crystal  symmetry  functional  remark  mixing energy relative to RbK2OCl and CsK2OCl in the P4/mbm structure [meV/atom]
K4RbCsO2Cl2  P4/m  MACE-MPA-0+D3(BJ) (machine-learned potential)  doubtful: the cell and its end members may not have kept one structure  2.773